Computed values

According to GGA-PBEsol, the close-packed A-step edge (square microfacet) on the (111) face of nickel disilicide (NiSi2) (fluorite structure, unreconstructed, terrace ending in a whole Si-Ni-Si layer, one layer high, from the vicinal (223) surface with terraces 15.4 Å wide, lowest-energy edge termination in PBEsol at midway chemical potentials, whose least coordinated atom is Si with 5 neighbours, stoichiometric, mean over the Ni atoms with 7 neighbours within 2.80 Å) has an outward displacement from the bulk site (normal to the vicinal surface) of -0.02 Å, a mean change in its bond lengths from the bulk of -0.6 % and a centre of its occupied d states (relative to the Fermi level) of -3.23 eV.
According to GGA-PBEsol, the surface step with line direction [001] on the (110) plane of cubic nickel monoaluminide (NiAl) (Pm-3m) (1 ML step without reconstruction, from vicinal (430) (w_terrace = 14.2 Å), 2nd most stable step-edge termination at mid-range μ in PBEsol, CN_min = 8 (Ni), ΔN_Al = −0.5 per period referenced to bulk and terraces, at the 8-coordinate Ni site, neighbour cutoff 2.98 Å) has an outward displacement from the bulk site (normal to the vicinal surface) of -0.17 Å, a mean change in its bond lengths from the bulk of -2.4 % and a centre of its occupied d states (relative to the Fermi level) of -1.55 eV.
At the GGA-PBEsol level, the step along [001] on the (110) surface of MoSi2 (C11b structure, unreconstructed, one layer high, from the vicinal (530) surface with terraces 9.0 Å wide, mean over the Si atoms with 6 neighbours within 3.13 Å) shows an outward displacement from the bulk site (normal to the vicinal surface) of 0.00 Å and a mean change in its bond lengths from the bulk of -0.3 %.
At the r²SCAN level, a (211) slab of cubic ruthenium aluminide (RuAl) (Pm-3m) (bulk cleaved between layers separated by 1.22 Å, 15.8 Å slab with Ru and Al in each terminating layer, 1×1 in-plane cell, outermost Al after relaxation) (remark: r2SCAN probably overstates the clean faces' magnetism) shows an outward displacement from the bulk site of -0.09 Å, a lateral displacement from the bulk site of 0.09 Å, a Bader charge of 1.51 e, a shortest Al-Ru distance of 2.478 Å and an atomic magnetic moment of 0.01 μB.